Compound; Space group; Functional; Result
triclinic Bi2O(SO4)2; P-1; r²SCAN; "electron occupation of the 6s subshell per bismuth atom 1.8; occupied Bi 6s band center relative to the valence band maximum -7.77 eV; electron occupation of the 6p subshell per bismuth atom 1.2; occupied Bi 6p band center relative to the valence band maximum -4.02 eV; electron occupation of the 3p subshell per sulfur atom 1.2; occupied S 3p band center relative to the valence band maximum -6.19 eV"
cubic La2AgZn6; Fm-3m; r²SCAN; "electron occupation of the 5d subshell per lanthanum atom 3.1; occupied La 5d band center relative to the Fermi level -1.57 eV; electron occupation of the 4f subshell per lanthanum atom 0.1; occupied La 4f band center relative to the Fermi level -1.36 eV; electron occupation of the 4d subshell per silver atom 9.8; occupied Ag 4d band center relative to the Fermi level -5.00 eV"